DFT results

BaPd [Cmcm] was studied in r²SCAN, where its magnetic moment equals 0.0 Bohr magnetons per atom. P1 W3 [#121] was studied in GGA-PBE, where its magnetic moment equals 0.0 Bohr magnetons per atom.